Computed values

(2×2)-O/Ru(0001) (0.25 ML, hcp hollow), surface Ru atom (bonded to H and 9 Ru; 1.2 Å below the adsorbate-free surface's top heavy atom) beside intact adsorbed C2H6, areal coverage of 0.99 per square nanometer
functional: RPBE ΔSCF on r2SCAN+rVV10 geometries
Ru 3d5/2 BE (vs. EF, one-point calibration to experiment): 279.58 eV
XPS chemical shift of Ru 3d5/2 from the substrate component: -0.41 eV